AlLaZn3 [I4mm] (uniaxially strained by -1.6% along [110]) was studied in WC, where its volume equals 18.9 Å³/atom.

C6Al2Cl10N2S4 [P-1] (at 0.5 GPa) was studied in rVV10, where its lowest optical phonon at the zone centre (negative if imaginary) equals 36.83 cm⁻¹.